Calculated properties

DFT (r2SCAN) gives Ni₂PtCo (space group No. 123) (remark: without LO-TO splitting) a highest zone-center phonon of 256 cm⁻¹.